Simulation summary

Calculations on Fe2NbAl (P4/mmm, #123) with r2SCAN meta-GGA yield a L* value of 80, an a* coordinate in CIELAB color space of 1, a yellowness (b*) of 1 and a CIE 1976 a,b chroma of 1.
With r2SCAN meta-GGA, we obtain for LaCrAl11 (C2/m) a La-site V_zz of -6.12 ×10²¹ V/m², an asymmetry parameter of the electric field gradient at La of 0.03, a magnitude of C_Q(La) of 30.5 MHz, a highest nuclear quadrupole resonance frequency of lanthanum of 6.53 MHz, a Cr-site V_zz of 1.10 ×10²¹ V/m² and an asymmetry parameter of the electric field gradient at Cr of 0.12.